First-principles data

Ru₄AgGa₅ [No. 123]
functional: PET-MAD-S 1.6 (machine-learned potential)
atomic volume: 14.0 Å³/atom

Ni₄SnSb [No. 99], +3% shear strain between [001] and [110]
functional: PBEsol
DOS within ~0.2 eV of EF: 0.680 states/eV per atom
total energy per atom referenced to zero strain: 1.867 meV per atom
shear stress: 1.393 GPa

Ba₄PBiSe [No. 107]
functional: PBEsol+D3(BJ)
calculated minimum direct band gap: 0.257 eV

Hg4Zn3Se2Te5 [R3m], +3% shear strain between [1-100] and [0001]
functional: r2SCAN
total energy per atom referenced to zero strain: 1.316 meV per atom
shear stress: 0.466 GPa

Zr₂CdC [No. 194]
functional: WC
DOS within ~0.2 eV of EF: 0.705 states/eV per atom

LaPdZn [No. 62], +2% uniaxial strain along [001], other dimensions held
functional: HSE06
calculated band gap: 0.00 eV

bismuth monophosphide (BiP) [No. 62], at 0.5 GPa
functional: BEEF-vdW
atomic volume: 25.3 Å³/atom

LiLaSe2 [R-3m]
functional: AM05
K0: 39 GPa

CaAu2SiS4 [I222]
functional: r2SCAN
directional harmonic mean hole mass ⟨1/mh*⟩⁻¹: 0.533 m₀

In₅GaAlP₇ [No. 160], +1.2% biaxial strain in the (0001) plane
functional: r2SCAN
electron effective mass m*: 0.12 m₀

Al₂SnTe [No. 122], on the lattice of Al2SnSe
functional: r2SCAN
⟨dNN⟩: 2.570 angstrom
mean distance between the tellurium site and the 4 closest atoms: 2.642 angstrom

VRu₃ [No. 221]
functional: HSE06
atomic volume: 13.2 Å³/atom

Fe₂TeSe₆ [No. 136]
functional: PBEsol
atomic volume: 21.4 Å³/atom

BaAg₂SiTe₃Se [No. 35]
functional: mBJ
electron effective mass m*: 0.38 m₀

La₂TaN₃O [No. 71]
functional: HSE06
speed of sound (shear waves, polycrystal): 3.541 km/s
elastic Debye temperature θD: 478.8 K

CrRh₄RuAl₂ [No. 123]
functional: LDA
magnetic moment per atom: 0.23 Bohr magnetons per atom